First-principles data

DFT-PBEsol gives a (001) film of CsLiPbSe2 (about 10 Å thick (on the ordered crystal's own axes), with Rb for the outermost Cs) a conduction band minimum below the vacuum level of 2.5 eV.
DFT (r2SCAN) gives a neutral Ag vacancy (next to 6 Ag and 6 Al) in Ag4Al3 (Immm) (35-atom cell) an average outward movement of the atoms coordinating the defect site of -0.063 Å and a maximum displacement of a host atom from its unrelaxed position of 0.142 Å.
DFT-PBEsol predicts that the (001) face of GaPdY (#62) (3.8-Å-thick slab) has a calculated bandgap of 0.0 eV.
r2SCAN+rVV10 gives Pd substituting for In (3-fold site) in In3Se4 (R-3m) (1 in 12) a density of states within about 0.4 eV of the Fermi energy of 0.203 states/eV per atom.
DFT-PBEsol predicts that Ba2GeP2 (#14) has an E_f of -0.9 eV/atom.
DFT-PBEsol gives Be substituting for Al in A15 Nb3Al (Pm-3n) (1 in 8) a substitution energy of 1.2 eV.
OFR2 predicts that Zn4Sc3Si2 (#157) has a density of states within about 0.4 eV of the Fermi energy of 0.368 states/eV per atom.
hybrid DFT (HSE06) predicts that a (010) film of Nb2C (about 8 Å thick, with V for the outermost Nb) has a calculated bandgap of 0.0 eV.